Rb2SrCd2S4 in C2/m was studied in SG4, where its energy of formation equals -1.11 eV/atom.